DFT results

## HCOOH(ads) → COOH(ads) + H(ads) on Ru(10$\bar{1}$5) at an O precoverage of 8.9 nm⁻², 1.35 nm² cell
r²SCAN+rVV10//rev-vdW-DF2 results
remark: the same calculation in rev-vdW-DF2 missed its lab check on clean surfaces' barriers; the layer rearranges into a higher form than its reference, and a lower one may exist; the search may have missed a lower arrangement of the layer
forward barrier E$_{a}$,fwd, referenced to the adsorbed reactant: 1.11 eV
reverse activation energy relative to the separately adsorbed products: 0.85 eV